DFT results

Compound & Space group & Case & Functional & Result \\
\hline
D022 VPd₃ & I4/mmm & - & r2SCAN & energy of formation -0.27 eV/atom \\
chalcopyrite-type BeSiP₂ & - & - & r2SCAN & density 2.46 g/cm³; energy above competing phases -153 meV/atom; cohesive energy 4.27 eV/atom \\
Fe₈AuSe₁₅(010) surface & P1 & - & r2SCAN & surface energy 0.42 J/m2 \\
NiGa₁₅Bi₈P₈(001) surface & C2 & - & r2SCAN+rVV10 & surface energy 0.84 J/m2 \\
CeTh₃O₈(101̄4) surface & R3̄m & - & r2SCAN & ionization energy 6.18 eV \\
ordered In₀.₂₅Al₀.₇₅P & P4̄3m & - & r2SCANh & calculated band gap 2.52 eV \\
TiMo₃As₄(101̄) surface & Pm & - & RPBE & adsorption energy of H by RPBE -0.63 eV; adsorption energy of OH by RPBE -1.44 eV; adsorption energy of H less that of OH by RPBE 0.82 eV \\
PbZrO₄ & P2/c & - & derived from HSE06, and from the study of self-trapping (r2SCAN, with the carrier's self-interaction removed), with any spin-orbit correction & calculated band gap, with any spin-orbit shift, less the depth of the self-trapped electron's level 2.13 eV \\
Zn₃Al₂S₆ & R3 & - & r2SCAN+rVV10 & bulk modulus 56 GPa \\
ZnGaAsS & R3m & - & HSE06+D3 & calculated least direct gap 2.04 eV; calculated band gap with spin-orbit coupling 1.92 eV; density 4.85 g/cm³; energy above competing phases 42 meV/atom \\
ZrMoMn & Imma & (103) surface & r2SCAN & adsorption energy of whole NH3 in r2SCAN -1.17 eV \\
Na₈Li₁₆In₄₈N & Fmmm & non-spin-polarized & r2SCAN & energy of formation -0.24 eV/atom \\